Calculated properties

Task: estimate the revTPSS result for As2 B3 Sb1(11-20) surface in P3m1, no. 156 (t_film = 7.0 Å).
Answer: ionization potential (IP) 5.03 eV

Q: What does HSE06 give for a sheet of HfTiS4 in P2/m (3 layers)?
A: The ionization potential (IP) is 6.48 eV.

Task: estimate the rev-vdW-DF2 result for a free-standing 2D crystal of Pb1 Sb2 Te4 in R-3m, no. 166 (2 ML).
Answer: ionization potential (IP) 4.96 eV

Q: What does TPSS give for Pb3 S2 Se1(10-10) surface in P-3m1, no. 164 (t_film = 7.3 Å)?
A: The ionization potential (IP) is 5.07 eV.

Task: estimate the PBEsol result for the (100) surface of CsRbO2 in Imm2 (4.2 Å film).
Answer: ionization potential (IP) 1.97 eV

Q: What does PBE give for Ge1 Mo1 O6 Sr1(11-20) surface in P312, no. 149 (t_film = 7.7 Å)?
A: The ionization potential (IP) is 7.14 eV.

Q: What does r²SCAN give for the (0001) surface of h-MgO in P63/mmc (8.5 Å film)?
A: The ionization potential (IP) is 5.83 eV.
Experimentally, MgO (Fm-3m) has an ionisation energy of 6.7 eV (MIES).

Q: What does rVV10 give for the (100) surface of InAl2P3 in I-4m2 (7.9 Å film)?
A: The ionization potential (IP) is 5.60 eV.

Task: estimate the r2SCAN+D3(BJ) result for a free-standing 2D crystal of In2 S1 Se1 in P3m1, no. 156 (1L nanosheet) (remark: doubtful).
Answer: ionization potential (IP) 6.57 eV

Q: What does PBEsol give for β-NaFeO2-type lithium thiogallate(100) surface (t_film = 9.8 Å)?
A: The ionization potential (IP) is 6.07 eV.

Task: estimate the PBE result for zincblende titanium carbide(110) surface in F-43m, no. 216 (t_film = 8.3 Å).
Answer: ionization potential (IP) 3.03 eV

Task: estimate the PBE+D3(BJ) result for a free-standing 2D crystal of Hf1 S1 Se5 Sn2 in Cm, no. 8 (1L nanosheet) (remark: doubtful).
Answer: ionization potential (IP) 5.88 eV

Q: What does HSEsol give for Al1 As3 Ga2(100) surface in I-4m2, no. 119 (t_film = 8.1 Å)?
A: The ionization potential (IP) is 5.60 eV.

Q: What does PBE give for Cu1 Ga1 S1 Se1(11-20) surface in P3m1, no. 156 (t_film = 3.9 Å)?
A: The ionization potential (IP) is 5.35 eV.

Q: What does PBE give for monoclinic strontium zinc tungstate(010) surface (t_film = 11.2 Å)?
A: The ionization potential (IP) is 6.01 eV.

Q: What does r²SCAN give for the (010) surface of BaSrZn2O2S2 in Amm2 (7.7 Å film)?
A: The ionization potential (IP) is 4.81 eV.

Task: estimate the PBE result for the (0001) face of gadolinium chloride (GdCl3) in P63/m, no. 176 (t_film = 8.1 Å).
Answer: ionization potential (IP) 7.18 eV

Q: What does PBEsol give for As2 Ga2 In1 P1(11-20) surface in P3m1, no. 156 (t_film = 8.1 Å)?
A: The ionization potential (IP) is 5.08 eV.

Task: estimate the PBE result for Cd1 S2 Zn1(11-20) surface in R3m, no. 160 (t_film = 11.8 Å).
Answer: ionization potential (IP) 5.96 eV

Q: What does PBE give for the (100) surface of Sr2HfZrO6 in I4/m (5.8 Å film)?
A: The ionization potential (IP) is 5.24 eV.

Q: What does r2SCAN+D4 give for a sheet of Sb2Te3 in R-3m (2 layers)?
A: The ionization potential (IP) is 4.69 eV.

Q: What does PBEsol give for fluorite-type lead fluoride(111) surface (t_film = 10.2 Å)?
A: The ionization potential (IP) is 6.58 eV.

Task: estimate the PBEsol result for a free-standing 2D crystal of arsenic trisulfide (As2S3).
Answer: ionization potential (IP) 5.61 eV

Q: What does r2SCAN+rVV10 give for the (11-20) surface of InGaSb2 in P3m1 (8.9 Å film)?
A: The ionization potential (IP) is 4.97 eV.